Formula & Symmetry & System & Theory & Remark & Result \\
\hline
hexagonal Zr$_{5}$Ge$_{3}$ & #193 & Hf dopant on a Zr site (Hf$_{\mathrm{Zr}}$) (15-fold site), substitution level 1/20 & r2SCAN & - & lattice constant a 8.075 Å; lattice parameter c 5.615 Å; average nearest-neighbor distance at the 15-coordinate dopant site 3.254 Å; atomic volume change ΔΩ/Ω$_{0}$ -0.224 % \\
Au2Cu2SnSb & I4mm & neutral Au vacancy (next to 1 Au, 4 Cu, 4 Sb and 1 Sn), 30-atom cell, from the pure elements & LDA & doubtful: it includes the strain energy of another functional's geometry & defect formation energy 1.08 eV \\
V15Al & Pm-3m & neutral V vacancy (site 3 of 4), 32-atom cell & r2SCAN & - & average DOS within approximately ±0.4 eV of the Fermi level 1.328 states/eV per atom \\
monoclinic GaAlAsSb & #8 & - & r2SCAN+D3(BJ) & - & enthalpy of formation 0.03 eV/atom \\
Mg3Ga2Si3N8 & P-4 & - & B3PW91 & - & theoretical width of the largest electronic gap close to E$_{F}$ 4.618 eV; theoretical energy separation between the highest filled and lowest empty states 4.618 eV \\
monoclinic V$_{6}$Mo$_{2}$Mn(001) surface & #12 & 6.3 Å slab & MACE-MPA-0 (machine-learned potential) & - & surface energy σ 3.16 J/m2 \\
rhombohedral SrNiCuSi(11-20) surface & #160 & 6.1 Å slab & optPBE-vdW & - & theoretical energy gap 0.00 eV \\
trigonal Sn$_{2}$TiTe$_{6}$ & #162 & - & PBEsol+DMFT & - & maximum dynamically screened moment of a d shell in the paramagnetic state 0.273 μB; highest instantaneous on-site magnetic moment of the d electrons 1.592 μB; quasi-particle mass in units of the bare band mass 1.078 \\
rhombohedral CaPuO$_{4}$(11-20) surface & #166 & 5.8 Å slab & HSE06 & doubtful & theoretical energy gap 0.80 eV \\
Ba2AuCu3As4 & C222 & Sn substituting for As (site 1 of 3), 1 in 12 & rev-vdW-DF2 & doubtful: it includes the strain energy of another functional's geometry & substitution energy E$_{sub}$ 0.48 eV \\
rhombohedral TiV$_{7}$ & #166 & Mo dopant on a Ti site (Mo$_{\mathrm{Ti}}$), substitution level 1/4 & r2SCAN & doubtful: it includes the strain energy of another functional's geometry & substitution energy E$_{sub}$ -0.76 eV \\
RhBO3 & R-3c & Pt substituting for Rh, 1 in 8 & AM05 & doubtful: it includes the strain energy of another functional's geometry & substitution energy E$_{sub}$ 2.01 eV \\